LaCuGa2 (Cmcm, no. 63) / r2SCAN / mean Bader charge (La) 1.36 e / mean Bader charge (Cu) -0.48 e / mean Bader charge (Ga) -0.44 e
Ti2PtGe2 (C2/m, no. 12) / r2SCAN / states at the Fermi level 0.54 per eV per atom
CoPS (Pca21, no. 29) / HSE06 / theoretical band gap 2.1 eV [experiment: CoPS (pyrite-type derivative, tetragonal): band gap = 0.4 eV (298 K)]
Ti2WB6 (P6/mmm, no. 191) / r2SCAN / states at the Fermi level per eV per atom of its element (Ti 3d) 0.59 / states at the Fermi level per eV per atom of its element (W 5d) 0.71 / states at the Fermi level per eV per atom of its element (B 2p) 0.073